compound	case	method	remark	result
single Sc_Si substitution in the top atomic plane of the Si-terminated (021) surface of C49-TiSi2	a < c < b setting	rev-vdW-DF2	this method missed its lab check on pure metals; the real surface would probably be partly covered by its own adatoms	substitution energy (Sc taken from solid Sc, Si returned to solid Si) -0.13 eV; segregation energy (from the like site 5.4 Å deep, negative if this site is favored) -1.16 eV
Ge in place of one Ni atom 0.1 Å below the Ni/Si-terminated NiSi(010) surface	axes b < a < c, Ge relaxes off the site	RPBE on rescaled rev-vdW-DF2 geometries	the same calculation in rev-vdW-DF2 missed its lab check on pure metals	substitution energy (Ge taken from solid Ge, Ni returned to ferromagnetic solid Ni) 0.64 eV; segregation energy (from the like site 5.0 Å deep, negative if this site is favored) -2.42 eV
Zn substituted for one Ti atom 0.2 Å below the TiN(100) surface	-	RPBE on rescaled rev-vdW-DF2 geometries	the same calculation in rev-vdW-DF2 missed its lab check on pure metals; run without spin, though it may be magnetic	substitution energy (Zn taken from solid Zn, Ti returned to solid Ti) 3.42 eV; segregation energy (from the like site 4.2 Å deep, negative if this site is favored) -0.52 eV
Si/Ti-terminated TiSi(210) with one Si atom 3.4 Å below the surface replaced by Rh	lattice parameters b < c < a	r2SCAN+rVV10 on rescaled rev-vdW-DF2 geometries	the same calculation in rev-vdW-DF2 missed its lab check on pure metals	substitution energy (Rh taken from solid Rh, Si returned to solid Si) 0.89 eV; segregation energy (from the like site 5.0 Å deep, negative if this site is favored) -0.10 eV
Hf in place of one Si atom 1.9 Å below the Co/Si-terminated CoSi2(110) surface	-	rev-vdW-DF2	this method missed its lab check on pure metals	substitution energy (Hf taken from solid Hf, Si returned to solid Si) 0.15 eV; segregation energy (from the like site 3.8 Å deep, negative if this site is favored) -0.14 eV
single zirconium atom substituted into the ruthenium lattice 0.7 Å beneath the (10-10) face	-	rev-vdW-DF2	this method missed its lab check on pure metals	substitution energy (Zr taken from solid Zr, Ru returned to solid Ru) -1.42 eV; segregation energy (from the like site 4.6 Å deep, negative if this site is favored) -1.00 eV